Formula	Symmetry	Functional	Result
triclinic C6H10NNaO9S	#2	r²SCAN+rVV10 shifted to the HSE06 gap	principal refractive index at 589 nm (40° from b) 1.52; index of refraction at 49° to the a-axis for a wavelength of 589 nm 1.90; n at 589 nm along the indicatrix axis 38° from the crystallographic c axis 1.94
monoclinic AlPt6Ba2Ge	#12	r²SCAN	reflectance dip wavelength 700 nm; dip reflectance 49 %